Simulation summary

* Mn4Co8SnPb3 (Pm-3m), +0.8% uniaxial strain along [001]: PBEsol+DMFT calculated energy gap 0.00 eV
* Ta3CoNi2Si3 (P3m1): GGA-PBEsol D(E) averaged from about 0.2 eV below to about 0.2 eV above E_F 0.570 states/eV per atom
* NbW3S4Se4 (Imm2): rVV10 mean atomic volume 20.4 Å^3/atom
* BiTeSe3 (P21/m), at 6 GPa: r²SCAN mean atomic volume 26.2 Å^3/atom